tetragonal CaPb2Sn (No. 123) by PBEsol => calculated bandgap energy 0.0 eV